Simulation summary

| formula | space group | theory | mixing enthalpy with respect to Pm-3m KNiF3 and Pm-3m KMgF3 [meV per atom] |
|---|---|---|---|
| K2MgNiF6 | No. 123 | PET-OMat-S+D3(BJ) (machine-learned potential) | -1.333 |